DFT results

compound, system, theory, remark, ¹⁷O C_Q [MHz], asymmetry parameter η of the electric field gradient tensor
a-InGaZnO4 (cooling rate 270 K/ps), "O atom (bonded to 3 Ga at 1.85 to 1.90 Å), defect-free, quenched sample 6", r2SCAN, such values missed their lab check; a learned potential made the glass, 5.53, 0.12